optB88-vdW//rev-vdW-DF2 gives the reaction MoCp2Cl2* + Si* → MoCp2Cl* + SiCl* on Mo(110) precovered with 11.4 Si per nm² (1.75 nm² cell) (remark: the same calculation in rev-vdW-DF2 missed its lab check on clean surfaces' barriers; the clean surface was searched harder than the layer; it binds differently on the clean surface; the clean surface's cell may differ in width) an energy of the transition state less that on the clean surface, both relative to the gas of 1.70 eV.

rev-vdW-DF2 gives HCOOH* dissociation into CHOH* + O* on the Ru(0001) surface at an acac coverage of 2.5 nm⁻² (1.59 nm² cell, acac: acetylacetonate) (remark: this method missed its lab check on clean surfaces' barriers; the clean surface's cell may differ in width) an energy of the transition state less that on the clean surface, both relative to the gas of 0.31 eV.

optB88-vdW//rev-vdW-DF2 predicts that the reaction Ni(CH2CHCH2)(Cp)* → Ni(cyclo[CCHCHCHCH])(CH2CHCH2)* + H* on Al/Ni-terminated NiAl(110) precovered with 22.4 Ni per nm² (0.94 nm² cell) (remark: the same calculation in rev-vdW-DF2 missed its lab check on clean surfaces' barriers; the barrier may be too high, as the path starts above the reactants' lowest state; only an estimate, as no saddle converged; it binds differently on the clean surface) has an energy of the transition state less that on the clean surface, both relative to the gas of -2.30 eV.

RPBE//rev-vdW-DF2 gives the reaction Ir(CH2CHCHCH2)(Cp)* + O* → Ir(CH2CHCCH2)(Cp)* + OH* on Ir(211) precovered with 7.7 O per nm² (slab area 1.82 × 10⁻¹⁴ cm² per cell) (remark: the clean surface's cell may differ in width) an energy of the transition state less that on the clean surface, both relative to the gas of 3.39 eV.

rev-vdW-DF2 predicts that the reaction WBr5* → WBr4* + Br* on Si-terminated tetragonal WSi2(112) precovered with 5.6 Br per nm² (1.24 nm² cell) (remark: this method missed its lab check on clean surfaces' barriers; the layer has a lower arrangement that the search missed; the surface itself rearranges; the layer rearranges into a lower form than its reference; it binds differently on the clean surface) has an energy of the transition state less that on the clean surface, both relative to the gas of 4.10 eV.

RPBE//rev-vdW-DF2 predicts that Ni(CH₂CHCH₂)* dissociation to Ni* + CH₂CHCH₂* on the Si-terminated (111) surface of NiSi₂ with a precoverage of 7.8 Si per nm² (slab area 1.15 × 10⁻¹⁴ cm² per cell) (remark: the saddle has no imaginary mode on a rigid slab; DFT didn't follow the whole path; the clean surface's value is doubtful; it binds differently on the clean surface) has an energy of the transition state less that on the clean surface, both relative to the gas of 0.58 eV.

rev-vdW-DF2 gives the reaction SiHCl3* → SiCl3* + H* on Si-terminated tetragonal MoSi2(112) precovered with 8.1 Cl per nm² (1.24 nm² cell) (remark: this method missed its lab check on clean surfaces' barriers; the layer has a lower arrangement that the search missed; the surface itself rearranges; the layer rearranges into a higher form than its reference, and a lower one may exist; may include a further rebuilding of the surface; it binds differently on the clean surface) an energy of the transition state less that on the clean surface, both relative to the gas of 1.81 eV.

RPBE//rev-vdW-DF2 gives the reaction SiH3N(CH3)2* → N(CH3)2* + SiH3* on Si-terminated PtSi(011) (axes b < a < c) precovered with 3.8 CH2CHCH2 per nm² (slab area 1.58 × 10⁻¹⁴ cm² per cell) (remark: it binds differently on the clean surface) an energy of the transition state less that on the clean surface, both relative to the gas of 1.35 eV.

RPBE//rev-vdW-DF2 predicts that the reaction SiH3N(CH3)2* → SiH2N(CH3)2* + H* on Si-terminated NbSi2(10-12) precovered with 6.5 Br per nm² (1.53 nm² cell) (remark: the surface itself rearranges; the layer rearranges into a higher form than its reference, and a lower one may exist; getting through the layer probably has a higher barrier; it binds differently on the clean surface) has an energy of the transition state less that on the clean surface, both relative to the gas of 2.33 eV.

rev-vdW-DF2 predicts that the reaction Rh(hfac)(CO)2* → Rh(hfac)(CO)* + CO* on Rh(211) precovered with 10.1 H per nm² (1.78 nm² cell, hfac: hexafluoroacetylacetonate) (remark: this method missed its lab check on clean surfaces' barriers; it binds differently on the clean surface) has an energy of the transition state less that on the clean surface, both relative to the gas of 0.89 eV.

rev-vdW-DF2 predicts that Si₃H₈* → SiH₃SiH₂SiH₂* + H* on Cl-precovered Ni/Si-terminated NiSi(111) (6.9 Cl/nm²) (slab area 1.16 × 10⁻¹⁴ cm² per cell) (remark: this method missed its lab check on clean surfaces' barriers; it binds differently on the clean surface) has an energy of the transition state less that on the clean surface, both relative to the gas of 0.36 eV.

RPBE//rev-vdW-DF2 predicts that the reaction Ni(CH2CHCH2)2* → Ni(CH2CHCH2)* + CH2CHCH2* on Ni-terminated δ-Ni2Si(100) (axes b < a < c) precovered with 2.9 N(CH3)2 per nm² (1.05 nm² cell) (remark: the layer rearranges into a higher form than its reference, and a lower one may exist; the clean surface was searched harder than the layer; DFT didn't follow the whole path; it binds differently on the clean surface) has an energy of the transition state less that on the clean surface, both relative to the gas of 2.12 eV.

optB88-vdW//rev-vdW-DF2 predicts that the reaction Ir(CO)2* → Ir(CO)* + CO* on Si-terminated IrSi(011) (axes b < a < c) precovered with 15.3 Si per nm² (slab area 1.57 × 10⁻¹⁴ cm² per cell) (remark: the same calculation in rev-vdW-DF2 missed its lab check on clean surfaces' barriers; the barrier may be too high, as the path starts above the reactants' lowest state; the surface itself rearranges; the layer is metastable; the clean surface was searched harder than the layer) has an energy of the transition state less that on the clean surface, both relative to the gas of -0.66 eV.

r2SCAN+rVV10//rev-vdW-DF2 gives the reaction Cu(hfac)(cod)* → Cu(CF3C(O)CC(CF3)O)(cod)* + H* on Al-terminated θ-CuAl2(001) precovered with 3.8 CH3 per nm² (1.83 nm² cell, cod: 1,5-cyclooctadiene, hfac: hexafluoroacetylacetonate) (remark: the same calculation in rev-vdW-DF2 missed its lab check on clean surfaces' barriers; the surface itself rearranges; the search may have missed a lower arrangement of the layer; the clean surface was searched harder than the layer; the clean surface's value is doubtful; it binds differently on the clean surface) an energy of the transition state less that on the clean surface, both relative to the gas of 0.07 eV.

rev-vdW-DF2 predicts that dissociation of adsorbed SiH₃N(CH₃)₂ into SiH₂N(CH₃)₂* and H* on Si-terminated TaSi₂(101̄2) bearing 7.9 CH₃ per nm² (slab area 1.53 × 10⁻¹⁴ cm² per cell) (remark: this method missed its lab check on clean surfaces' barriers; the layer has a lower arrangement that the search missed; the surface itself rearranges; it binds differently on the clean surface) has an energy of the transition state less that on the clean surface, both relative to the gas of 1.91 eV.

r2SCAN+rVV10//rev-vdW-DF2 gives SiH₃Cl(ads) → SiH₂Cl(ads) + H(ads) on Si-terminated CoSi₂(111), iPr-dad-precovered at 0.7 nm⁻² (1.49 nm² cell, iPr-dad: 1,4-diisopropyl-1,4-diazabutadiene) (remark: the same calculation in rev-vdW-DF2 missed its lab check on clean surfaces' barriers; the saddle is mainly another motion than the bond's breaking; the clean surface's cell may differ in width; DFT didn't follow the whole path; the clean surface's value is doubtful) an energy of the transition state less that on the clean surface, both relative to the gas of -0.10 eV.

r2SCAN+rVV10//rev-vdW-DF2 gives the reaction Al(CH3)2Cl* → Al(CH3)Cl* + CH3* on Al/Sc-terminated Al3Sc(111) precovered with 2.5 (MeCp) per nm² (slab area 2.03 × 10⁻¹⁴ cm² per cell) (remark: the same calculation in rev-vdW-DF2 missed its lab check on clean surfaces' barriers; the surface itself rearranges; the layer rearranges into a higher form than its reference, and a lower one may exist; may include a further rebuilding of the surface; the clean surface's cell may differ in width) an energy of the transition state less that on the clean surface, both relative to the gas of 0.66 eV.

RPBE//rev-vdW-DF2 gives the reaction SiHCl3* → SiCl3* + H* on Co/Si-terminated CoSi(100) precovered with 4.3 PF3 per nm² (1.17 nm² cell) (remark: it binds differently on the clean surface; the clean surface's value is doubtful) an energy of the transition state less that on the clean surface, both relative to the gas of 1.48 eV.

RPBE//rev-vdW-DF2 gives the reaction TiF4* + Al* → TiF3* + AlF* on Al-terminated γ-TiAl(110) precovered with 17.5 Al per nm² (slab area 1.37 × 10⁻¹⁴ cm² per cell) (remark: the clean surface's value is doubtful; the barrier may be too low, as DFT didn't follow the whole path) an energy of the transition state less that on the clean surface, both relative to the gas of 1.09 eV.

optB88-vdW//rev-vdW-DF2 predicts that the reaction AlCl3* → AlCl2* + Cl* on Al/Rh-terminated RhAl(110) precovered with 15.8 Al per nm² (1.01 nm² cell) (remark: the same calculation in rev-vdW-DF2 missed its lab check on clean surfaces' barriers; the surface itself rearranges; the clean surface's value is doubtful) has an energy of the transition state less that on the clean surface, both relative to the gas of -0.02 eV.